formula	space group	case	theory	remark	result
InAsS₃	-	neutral As antisite on the S site (As_S) (next to 2 As and 1 In) in a sheet, 20-atom supercell, elemental reference states	hybrid DFT (HSE06)	doubtful: it includes the strain energy of another functional's geometry	defect formation enthalpy ΔHf 1.26 eV
InGa₃N₂As₂	Cmm2, orthorhombic	neutral Ga monovacancy (V_Ga) (site 2 of 2), 32-atom supercell, elemental reference states	WC	doubtful: it includes the strain energy of another functional's geometry	defect formation enthalpy ΔHf 0.29 eV
ordered ReSe₀.₅Te₁.₅	P-1, triclinic	2D sheet, 1-layer	rVV10	-	ionization potential (IP) 4.85 eV
SnGe₅	P-4m2, tetragonal	P atom occupying a Ge lattice site (P_Ge) (site 3 of 6), site fraction 1/20	SG4	-	substitutional energy 0.49 eV
Zr₂Zn₃	Cmcm, orthorhombic	(001) slab, film thickness 8.4 Å	DFT (r2SCAN)	-	surface energy σ 1.75 J/m²
Mn₆Fe₃Co₂Ni	Cm, monoclinic	-	hybrid DFT (HSE06)	doubtful: it includes the strain energy of another functional's geometry	ΔH_mix relative to Mn₂FeNi (Cm) and Mn₂FeCo (Cm) 0.177 meV atom⁻¹
RuRh₃	-	(100) slab, thickness of about 8 Å, with substitution of the outermost Ru by Fe	AM05	-	DOS near EF (about ±0.2 eV) 1.368 states/eV per atom; DOS spin polarization near EF -1.98 %; largest atomic spin magnetic moment 3.139 μB
NaBeP	P6₃/mmc, hexagonal	(11-20) slab, film thickness 3.7 Å	DFT-PBEsol	-	ionization potential (IP) 4.18 eV